First-principles data

DFT-PBEsol predicts that a neutral Cd vacancy (site 8 of 8) in Cd8SSe7 (P3m1) (48-atom cell, from the pure elements) has a defect formation energy of 3.75 eV. TM predicts that NiSrSi₂ (R3̄m) has a density of states within about 0.2 eV of the Fermi level of 0.318 states/eV per atom and a mean Fermi velocity of 6.310 10⁵ m/s. DFT-PBEsol gives the (100) surface of Mn2Fe3 (C2/m) (5.7 Å film) a spin polarisation near the Fermi level of 23.52 % and a largest spin moment on one atom of 2.395 μB. DFT-HSE06 gives Ru_Fe in Fe₂HfSr₃O₉ (P3̄m1) (site fraction 1/6) a calculated widest gap near the Fermi level of 1.127 eV and a net spin moment of the cell of 24 μB. DFT-r2SCAN predicts that the (100) surface of HfNbSn (I4/mmm) (8.0 Å film) has a work function of 4.35 eV. HSE03 predicts that VTaHfC₂ (R3m) has a density of states within about 0.2 eV of the Fermi level of 0.406 states/eV per atom. DFT-PBEsol gives the (10-11) surface of Ca3N2 (P-3m1) (8.9 Å film) a surface energy of 0.74 J/m2. DFT-PBEsol predicts that Pt₇MgSb₂P₂ (C2/m) has a density of states within about 0.4 eV of the Fermi level of 0.386 states/eV per atom. DFT-HSE06 predicts that the (001) surface of ordered Mg₀.₅Zn₀.₅SiO₃ (C2/c) (film thickness 7.4 Å) has a mean distance to the nearest neighbour of 1.690 Å, a distance between the film's outermost nuclei of 6.350 Å and a shortest distance between two atoms of 1.548 Å. MEAM (force field) predicts that the (112̄0) surface of Cu₂Pt (P3̄m1) (film thickness 4.0 Å) has a surface energy of 1.69 J/m2. DFT-PBEsol predicts that a (101) film of Fe2Co2Pd (about 11 Å thick (on the ordered crystal's own axes), with Pt for the outermost Co) has a largest spin moment on one atom of 2.979 μB. DFT-HSE06 gives a neutral In vacancy in Cs2InF5 (P4/mmm) (32-atom cell, from the pure elements) a defect formation energy of 13.89 eV. DFT-r2SCAN gives the (112̄0) surface of hexagonal delafossite CuYO₂ (film thickness 5.3 Å) an ionization energy of 3.68 eV. r2SCAN+D3(BJ)-ATM predicts that the (001) surface of Sc4CSn2 (I4/mmm) (14.8 Å film) has an electron affinity of 3.59 eV. DFT-HSE06 predicts that V substituting for In in rock-salt InN (Fm-3m) (1 in 16) (remark: doubtful: the run may have ended in a false, metastable or unconverged electronic or spin state) has a calculated widest gap near the Fermi level of 0.615 eV and a calculated gap between filled and empty levels of 0.615 eV. In the lab, undoped InN (P63mc) shows a band gap of 0.7 eV (300 K, direct). DFT (LDA) gives a (0001)-cut slab of In₃Pt₂ (approximately 11 Å thick, with Sn on the outermost In sites) a work function of 4.41 eV.